{"compound": "Y2MnSnO6", "space_group": "R3", "method": "rev-vdW-DF2+U", "maximum spin magnetic moment on a single atom [μ_B]": 4.628}
{"compound": "Ga4P2AsSb", "space_group": "P2221", "system": "arsenic-site tellurium, 1 in every 4 substituted", "method": "PBEsol", "remark": "doubtful", "substitution energy [eV]": 0.9}
{"compound": "Li2PdBr6", "space_group": "P-31m", "method": "PBEsol+DMFT", "highest long-lived on-site d-electron moment in the paramagnetic (PM) phase [μ_B]": 0.016, "instantaneous d-shell moment (maximum over sites) [μ_B]": 1.004}
{"compound": "Y3PdAl3Si2", "space_group": "P-62m", "system": "(10-10) surface, 17.8 Å film", "method": "r2SCAN", "mean nearest-neighbour (NN) spacing [angstrom]": 2.725, "slab thickness between the outermost nuclei [angstrom]": 16.78, "minimum distance between any two atoms [angstrom]": 2.599}
{"compound": "BSF", "space_group": "P21/m", "system": "neutral F vacancy, 24-atom cell, from the pure elements", "method": "rVV10", "E_form [eV]": 5.7}
{"compound": "TiRuZn", "space_group": "I4mm", "system": "neutral vacancy on the ruthenium sublattice, simulation box of 27 atoms", "method": "ωB97X", "calculated width of the largest electronic gap close to E_F [eV]": 4.067, "calculated highest occupied to lowest unoccupied eigenvalue gap [eV]": 4.067}
{"compound": "Ta5Fe", "space_group": "P4/mmm", "method": "BEEF-vdW", "DOS near E_F (about ±0.2 eV) [states/eV per atom]": 0.831, "spin polarization near the Fermi level [%]": 6.23, "maximum spin magnetic moment on a single atom [μ_B]": 0.955}
{"compound": "(001)-oriented CoPt5Ni6 surface", "space_group": "Immm", "system": "11.2 Å thick film", "method": "r2SCAN", "DOS near E_F (about ±0.2 eV) [states/eV per atom]": 1.136, "spin polarization near the Fermi level [%]": -62.03, "maximum spin magnetic moment on a single atom [μ_B]": 2.186}
{"compound": "In4TeSe2S", "space_group": "Pm", "method": "HSE06+D3(BJ)", "calculated bandgap [eV]": 1.2}
{"compound": "(110)-oriented Ti2WAl surface", "space_group": "Fm-3m", "system": "8.9 Å thick film", "method": "AM05", "DOS near E_F (about ±0.2 eV) [states/eV per atom]": 1.019}
{"compound": "LaYIrZn", "space_group": "F-43m", "system": "lanthanum-site gadolinium, 1 in every 8 substituted", "method": "HSE06", "remark": "doubtful: it includes the strain energy of another functional's geometry", "substitution energy [eV]": -0.2}
{"compound": "MgFe6P4", "space_group": "P-6m2", "system": "phosphorus-site arsenic (6-fold site), 1 in every 12 substituted", "method": "PBEsol+DMFT", "highest long-lived on-site d-electron moment in the paramagnetic (PM) phase [μ_B]": 0.501, "instantaneous d-shell moment (maximum over sites) [μ_B]": 1.759}
{"compound": "Ga5Al3Se7S", "space_group": "P3m1", "system": "selenium-site phosphorus (site 3 of 7), 3.57% P doping", "method": "DD-r2SCANH", "remark": "doubtful", "calculated width of the largest electronic gap close to E_F [eV]": 0.962}
{"compound": "VRh2Ga", "space_group": "P4/mmm", "method": "HSE06", "remark": "doubtful: it includes the strain energy of another functional's geometry", "E_f [eV per atom]": -0.7}
{"compound": "ordered PtS0.5Se0.5", "space_group": "P-4m2", "system": "neutral vacancy on the sulfur sublattice, simulation box of 32 atoms", "method": "HSE06", "calculated width of the largest electronic gap close to E_F [eV]": 1.196, "calculated highest occupied to lowest unoccupied eigenvalue gap [eV]": 1.196}
{"compound": "(110)-oriented Au3CuIn surface", "space_group": "P21/c", "system": "8.7 Å thick film", "method": "HSE06", "vacuum work function [eV]": 4.6}